r2SCAN gives BiAl(BO3)2 in C2 an electronic permittivity by r2SCAN of 2.97.
r2SCAN predicts that Ca4TiN4 in P-1 has a net moment of 0.00 μB per atom.
r2SCAN gives Y2Sc2Hg2O in I4/mmm an energy of formation of -1.33 eV per atom.
r2SCAN predicts that SrAl2As2O7 in R32 has a lattice thermal conductivity in r2SCAN at 300 K in the best direction of 4.86 W/(m K).
When GeSe2 (layered, α-GeS2 type, P21/c) is measured, the density is 4.39 g/cm³. optB86b-vdW gives GeSe2 (germanium diselenide) in P-3m1 a density of 5.56 g/cm³, an energy above competing phases of 79 meV/atom and a states at Fermi level of 0.33 per eV per atom.
r2SCAN predicts that HfTiN in P3m1 has a volume of 14.0 Å³ per atom.
G0W0@r²SCAN gives LiTa2Se4 in P-3m1 a lifetime of electrons at 2 eV by G0W0 of 7.4 fs, an inelastic mean free path of electrons at 2 eV by G0W0 of 1.8 nm, an inelastic mean free path of electrons at 5 eV by G0W0 of 0.9 nm, a lifetime of holes at 2 eV by G0W0 of 4.8 fs and an inelastic mean free path of holes at 2 eV by G0W0 of 1.44 nm.
r2SCAN predicts that ζ-Ta4C3 in R-3m has an energy of formation of -0.71 eV per atom.
r2SCAN predicts that a (210) slab of IrSi (iridium monosilicide) in P2_13 has a surface energy of 1.62 J/m².
r2SCAN gives a (310) slab of Ti5Os in C2/m a work function of 4.38 eV.
r²SCAN+rVV10 gives Sr3AsP2 in P-62m an energy of formation of -1.26 eV per atom.
HSE06 predicts that KScW2O8 in C2/m has a calculated least direct gap of 4.82 eV, a calculated band gap with spin-orbit coupling of 4.77 eV, a density of 6.50 g/cm³ and an energy above competing phases of 85 meV/atom.
G0W0@r²SCAN gives NbReSi in P-62m a lifetime of electrons at 2 eV by G0W0 of 5.6 fs, an inelastic mean free path of electrons at 2 eV by G0W0 of 1.4 nm, an inelastic mean free path of electrons at 5 eV by G0W0 of 0.7 nm, a lifetime of holes at 2 eV by G0W0 of 12.5 fs and an inelastic mean free path of holes at 2 eV by G0W0 of 2.8 nm.
r2SCAN gives Ca2Sn3O8 in C2/m a density of 5.20 g/cm³, an energy above competing phases of 17 meV/atom and a cohesive energy of 5.16 eV/atom.
r2SCAN gives Ca6PbO8 in Fm-3m a net moment of 0.00 μB per atom.
r2SCAN predicts that the (11-22) surface of ScHf in P-6m2 has a surface energy of 1.73 J/m².
r2SCAN predicts that a (01-12) slab of Ho2RuZn3 in R-3m has a work function of 3.34 eV.
PBEsol with the coupling to phonons predicts that Ti3AlC4 in Pm-3m has a Sommerfeld coefficient γ of 9.60 mJ/(mol K²).
isotropic Eliashberg theory in r²SCAN predicts that TiZn2Al in P4/mmm has a superconducting temperature by isotropic Eliashberg theory in r2SCAN, with any correction for spin-orbit coupling of 0.0 K.
r2SCAN gives Ca2In2S5 in Pnma a density of 3.80 g/cm³, an energy above competing phases of 58 meV/atom and a cohesive energy of 4.10 eV/atom.
r2SCAN gives La4Se7S in P1 an energy of formation of -2.04 eV per atom.
r²SCAN+U gives lepidocrocite (FeO2H) in Cmcm a shear modulus of 72 GPa and a Young's modulus of 189 GPa.
r²SCAN with the gap of HSE06, with independent particles predicts that 6H-SrMnO3 in P63/mmc has a film's extinction coefficient k at 248 nm of 1.65 and a film's refractive index n at 248 nm of 2.29.
r2SCAN gives a (001) slab of α-zirconium monosilicide a work function of 3.54 eV.